Compound & Symmetry & Case & Theory & Remark & Result \\
\hline
CuAlSnSe4 & #82 & - & r2SCAN+rVV10 and r2SCAN & signs depend on the cell's orientation & piezoelectric strain coefficient d14 4.4 pC/N; piezoelectric strain coefficient d15 2.8 pC/N; piezoelectric strain coefficient d31 1.4 pC/N; piezoelectric strain coefficient d36 4.4 pC/N \\
In7Te10 & #155 & electrons & r2SCAN + SOC & The undoped crystal's own electrons and holes change the coefficient by 10 μV/K or more up to 10¹⁸ per cm³ at 900 K, and the second set's often at heavier doping and lower temperature too. Those values hang on the gap, and on giving electrons and holes the same relaxation time. r2SCAN usually makes a gap too narrow. In the DFT code and without spin-orbit coupling, HSE06 gives these bands a gap of 1.72 eV & Seebeck coefficient (1e+18 cm⁻³ doping, 600 K) -676 μV/K; Seebeck coefficient (1e+19 cm⁻³ doping, 600 K) -478 μV/K; Seebeck coefficient (1e+20 cm⁻³ doping, 600 K) -280 μV/K; Seebeck coefficient (1e+21 cm⁻³ doping, 600 K) -87 μV/K \\
Hf5BN4 & #87 & - & r²SCAN & - & mean αL (100 K) 3.2 10⁻⁶/K; mean αL (200 K) 5.3 10⁻⁶/K; mean αL (300 K) 6.5 10⁻⁶/K; mean αL (400 K) 7.1 10⁻⁶/K; mean αL (500 K) 7.4 10⁻⁶/K; mean αL (700 K) 7.7 10⁻⁶/K \\
Ba4PtO6 & #167 & absolute temperature 600 K & r²SCAN & - & phonon frequency at 50% of cumulative κ_lat (grain size 100 nm) 57 cm^-1; phonon frequency at 90% of cumulative κ_lat (grain size 100 nm) 180 cm^-1 \\